monoclinic KNaTeBr2Cl4 (#5) / rMS-RPBEl / energy relative to the composition-weighted average of KNaTeBr6 and KNaTeCl6 in their P312 forms 0.657 meV atom⁻¹